First-principles data

Within r²SCAN, a L12 TmIn3(111) slab (5.3 Å film) (remark: doubtful: the cell isn't fully relaxed) is found to have a magnetic moment per atom of 0.4 Bohr magnetons per atom.
Within SCAN+rVV10, a TiFe2Rh(110) slab (F-43m, cubic) (4.2 Å film) (remark: doubtful) is found to have a magnetic moment per atom of 1.2 Bohr magnetons per atom.
Within GGA-PBEsol, a tetragonal Heusler Rh2CoSb(100) slab (3.9 Å film) is found to have a magnetic moment per atom of 0.6 Bohr magnetons per atom.
Within MS-B86bl, an YIr2O6(11-20) slab (P-31m, trigonal) (10.4 Å film) (remark: not the ground state; doubtful: the cells may differ in a second way, such as a distortion that only some of them made, so their differences needn't come from the stated change) is found to have a magnetic moment per atom of 0.1 Bohr magnetons per atom.